Within RPBE+D3, a 2D form of InTe (R3m) (1 layer thick) is found to have an ionization potential of 5.38 eV.

Measurements on GaTe (C2/m) find an ionisation energy of 4.95 eV. A 2D form of hexagonal GaTe (2-layer slab) was studied in DFT (LDA), where its ionization potential equals 5.04 eV.

Within hybrid DFT (HSE06), the Ca2SeTe (11-20) surface (R-3m) (6.5 Å slab) is found to have an ionization potential of 4.49 eV.

A thin film exposing the (101) face of InRbTe2 (thickness ≈ 8 Å) was studied in TPSS, where its ionization potential equals 4.62 eV.